Computed values

We ran PBEsol on r2SCAN+rVV10 geometries on the 12-cation-layer unsupported (110) slab of anatase TiO₂ (space group I41/amd) (double-sided HF adsorption, 1 per side per 25 Å² cell) (remark: not checked against measurements; sensitive to the arrangement of H) and found that its magnitude of the difference between its faces' vacuum levels is 0.01 eV. When a free-standing Hf₀.₅Zr₀.₅O₂ slab (parent phase: antipolar orthorhombic Pbca, orientation: (010), cation layers: 6) (indexing cell: 10.0 × 5.2 × 5.1 Å, cation order: alternating Hf/Zr planes, HF coverage: 2 per 51 Å² cell on each face) is calculated with LDA on r2SCAN+rVV10 geometries (remark: not checked against measurements; sensitive to the arrangement of H), the magnitude of the difference between its faces' vacuum levels is 0.06 eV.